First-principles data

Task: estimate the r2SCAN result for gallium sesquioxide (#12) (β-gallia structure, lattice parameters b < c < a, monoclinic angle 104°, compressed in the [010] direction with transverse and shear stresses relaxed) (remark: past the first instability in r2SCAN).
Answer: strain perpendicular to both the compression axis and [100] at 24% axial shortening 2.5 %, strain perpendicular to both the compression axis and [100] at 26% axial shortening 2.8 %, strain perpendicular to both the compression axis and [100] at 28% axial shortening 3.5 % and strain perpendicular to both the compression axis and [100] at 30% axial shortening 4.4 %

Task: estimate the r2SCAN result for an ordered alloy formed by replacing 1 out of every 16 Si atoms with In in elemental silicon (#227) (F-43m Si15In cell, zero net charge, [111] tensile loading, transverse and shear stresses relaxed).
Answer: lateral strain in the [1-10] direction at 15% elongation -2.2 %, lateral strain in the [1-10] direction at 17.5% elongation -2.5 %, lateral strain in the [1-10] direction at 18.8% elongation -2.7 % and lateral strain in the [1-10] direction at 20% elongation -3.1 %

Task: estimate the r2SCAN result for an ordered alloy formed by replacing 1 out of every 2 Al atoms with Ga in aluminium nitride (#186) (wurtzite-type, uncharged AlGaN2 cell in space group P3m1 with full (0001) monolayers of Ga, [0001] tensile loading with all other stresses relaxed to zero).
Answer: ε_trans (⊥ load, ⊥ [2-1-10]) at ε_axial = +1% -0.2 %, ε_trans (⊥ load, ⊥ [2-1-10]) at ε_axial = +2.5% -0.4 %, ε_trans (⊥ load, ⊥ [2-1-10]) at ε_axial = +5% -0.8 %, ε_trans (⊥ load, ⊥ [2-1-10]) at ε_axial = +7.5% -1.0 %, ε_trans (⊥ load, ⊥ [2-1-10]) at ε_axial = +10% -1.2 % and ε_trans (⊥ load, ⊥ [2-1-10]) at ε_axial = +12.5% -1.3 %

Task: estimate the r2SCAN result for germanium (#227) (under [211] uniaxial tensile stress).
Answer: ε_trans (⊥ load, ⊥ [01-1]) at ε_axial = +1% -0.1 %, ε_trans (⊥ load, ⊥ [01-1]) at ε_axial = +2.5% -0.3 %, ε_trans (⊥ load, ⊥ [01-1]) at ε_axial = +5% -0.7 %, ε_trans (⊥ load, ⊥ [01-1]) at ε_axial = +7.5% -1.0 %, ε_trans (⊥ load, ⊥ [01-1]) at ε_axial = +10% -1.4 % and ε_trans (⊥ load, ⊥ [01-1]) at ε_axial = +12.5% -1.8 %

Task: estimate the r2SCAN result for cobalt disilicide (#225) (fluorite phase, constant 2 GPa hydrostatic tensile prestress, uniaxial tension along [111] with all other stresses relaxed, stress and strain measured from the prestressed state).
Answer: lateral strain in the [1-10] direction at 1% elongation -0.3 %, lateral strain in the [1-10] direction at 2.5% elongation -0.7 %, lateral strain in the [1-10] direction at 5% elongation -1.4 %, lateral strain in the [1-10] direction at 7.5% elongation -2.2 % and lateral strain in the [1-10] direction at 8.8% elongation -2.6 %

Task: estimate the r2SCAN result for an ordered alloy with Al on 1 of 6 Ga sites in GaN (P63mc) (wurtzite structure, neutral Ga5AlN6 cell of symmetry P31m, in tension along [0001], other stresses relaxed).
Answer: ε_trans (⊥ load, ⊥ [2-1-10]) at ε_axial = +13.6% -1.3 %, ε_trans (⊥ load, ⊥ [2-1-10]) at ε_axial = +15% -1.2 % and ε_trans (⊥ load, ⊥ [2-1-10]) at ε_axial = +17.5% -0.8 %

Task: estimate the r2SCAN result for LiTaO3 (R3c) (LiNbO3-type structure, in compression along [0001], other stresses relaxed).
Answer: lateral strain ε_lat parallel to [2-1-10] at 12% axial shortening 4.0 %

Q: What does r2SCAN give for nickel monoaluminide (#221) (under [111] uniaxial tensile stress) (remark: past the first instability in r2SCAN)?
A: The lateral strain in the [1-10] direction at 30% elongation is -5.7 %.